Simulation summary

A (111̄)-oriented surface of cesium sodium iridium oxide Cs₂Na₂IrO₄ (C2/m) was studied in r²SCAN, where its valence band maximum below the vacuum level equals 2.08 eV.
Within r2SCAN+rVV10, the Mn-Fe-Sn compound MnFeSn₄ (I422) is found to have a mean atomic volume of 19.7 Å3/atom.
the (110) ordered Mg₀.₅Hg₀.₅Te surface (I4̄2d) was studied in r²SCAN, where its valence band maximum below the vacuum level equals 5.61 eV.
Within Boltzmann equation in r2SCAN, BaTa2O6 (Cmcm) is found to have a proportion of κ_L due to wave-like phonon tunnelling at room temperature (Boltzmann equation, r2SCAN) of 24.45 %, a max/min LTC anisotropy at room temperature (DFT-r2SCAN + BTE) of 3.32, a lattice thermal conductivity along the least conductive direction at room temperature (BTE, r2SCAN) of 1.69 W/(m·K), a mean ratio of phonon line width to phonon frequency at room temperature (DFT-BTE, r2SCAN) of 3.27 % and a κ_l,avg at room temperature (r²SCAN) of 3 W/(m·K).
Within Meep, on r2SCAN, the Ca-Mn-Ir compound Ca₂MnIr₃ (R3̄m) is found to have an extinction ratio of the wire grid at 248 nm of 21.2 dB and a wire-grid transmittance T at λ = 248 nm of 44 %.
the chromium titanium telluride CrTi₂Te₄ (C2/m) was studied in r²SCAN, where its highest magnetic moment on any atom equals 3.63 Bohr magnetons, its saturation magnetic polarisation J_s equals 0.39 T, its spin polarization ratio at the Fermi energy (absolute value) equals 100 % and its energy by which FM order is favored over the best competing order equals 16 meV per magnetic atom.
InSbSe2 (R-3m) was studied in r2SCAN+rVV10, where its mean atomic volume equals 26.6 Å3/atom.
Within r²SCAN, InAlO3 (P63/mmc) is found to have a lattice thermal conductivity κ_a at room temperature from r2SCAN BTE calculations of 30.03 W/(m·K), a κ_lat,b (300 K, BTE, r2SCAN) of 30.03 W/(m·K), a c-axis lattice thermal conductivity at room temperature from the Boltzmann transport equation with r2SCAN of 26.31 W/(m·K), a phonon mean free path at which the normalized cumulative κ_L reaches 0.5 (BTE with r2SCAN, T = 300 K) of 103.3 nm, a r2SCAN-BTE orientationally averaged lattice thermal conductivity at room temperature in the isotopically pure limit of 28.84 W/(m·K) and a relative weight of four-phonon processes in the scattering of heat-conducting phonons at room temperature (r2SCAN Boltzmann transport) of 3.0 %.
Within HSE, Ba4HfO6 (R-3c) is found to have a calculated direct band gap of 4.51 eV and a calculated band gap with SOC of 4.50 eV.
Ba3OTe2 (Pnma) was studied in r²SCAN, where its formation energy equals -2.32 eV per atom.
Within r2SCAN+rVV10, a (101̄)-oriented surface of strontium holmium selenide Sr₂Ho₃Se₆ (C2/m) is found to have a work function of 2.66 eV.
CdZrN2 (P3m1) was studied in r²SCAN, where its largest eigenvalue of κ_lat (r2SCAN, phonon BTE, T = 300 K) equals 7.75 W/(m·K).
Within HSE06 with spin-orbit coupling where it matters, averaged at 300 K, over all directions, chalcopyrite lithium gallium telluride (I4̄2d) is found to have a HSE06 mean hole effective mass m_h* of 0.52 m_e.
ScNi2Al (Fm-3m) was studied in r²SCAN, where its degree of cancellation of the positive thermal expansivity contribution by negative-γ phonon modes at room temperature (r2SCAN meta-GGA) equals 0.00 % and its mean linear thermal expansion coefficient at room temperature within the full quasi-harmonic approximation (r2SCAN) equals 13.0 ×10⁻⁶ K⁻¹.
Within r²SCAN, Zn2GaO2N (P63mc) is found to have an ion-clamped dielectric constant (r²SCAN) of 4.68.
AgPtSbS3 (P212121) was studied in DD-r2SCANH with spin-orbit coupling, where its calculated bandgap energy equals 1.33 eV.
the calcium manganese tin oxide CaMnSnO₄ (Imma) was studied in r2SCAN+U, where its shear modulus μ equals 35 GPa and its E-modulus equals 97 GPa.
Within r²SCAN, the (411) surface of Nb5Ge3 (I4/mcm) is found to have a surface energy per unit area of 2.15 J/m^2.
the Ca-Y compound CaY (R3̄m) was studied in r²SCAN, where its electrical resistivity of a square nanowire 8 nm wide at room temperature (r2SCAN, with any SOC correction) equals 111.5 uOhm cm, its electron momentum relaxation time at room temperature (Drude model) equals 11.8 fs, its phonon contribution to the resistivity at 77 K from Ziman's formula with the r2SCAN functional and any spin-orbit coupling (SOC) correction equals 19.23 uOhm cm, its Drude plasma frequency calculated with r2SCAN equals 2.07 eV, its d ln ρ_e-ph/dT at room temperature (r2SCAN, SOC-corrected where applicable) equals 0.346 % per K and its maximum-to-minimum directional resistivity ratio from r2SCAN with any spin-orbit coupling correction equals 2.28.
the plutonium nickel germanide PuNi₂Ge₂ (P4/nmm) was studied in r2SCAN, with independent particles, where its film k at 248 nm equals 2.23 and its film refractive index at 248 nm equals 2.29.
Within r2SCAN+rVV10, Sr₃(SH)₄S (P3̄m1) is found to have a net spin moment of 0.00 μB per atom.
Li2MnGeO4 (Pmn21) was studied in Boltzmann equation in the hybrid HSE06 (remark: without scattering by spins), where its lattice thermal conductivity anisotropy ratio κ_max/κ_min at room temperature (BTE, HSE06) equals 2.16, its lattice contribution to the thermal conductivity at room temperature, minimized over direction (Boltzmann equation, HSE06 hybrid functional) equals 7.38 W/(m·K) and its Tr(κ_ph)/3 at room temperature at the HSE06 level equals 11.3 W/(m·K).
Within r²SCAN, the yttrium tungsten carbide Y₂W₂C₃ (C2/m) is found to have a net spin moment of 0.00 μB per atom.
Within r2SCAN+rVV10, a (202̄1)-oriented surface of CsAlF₄ (cesium tetrafluoroaluminate) (P6̄2m) is found to have a surface energy per unit area of 0.53 J/m^2.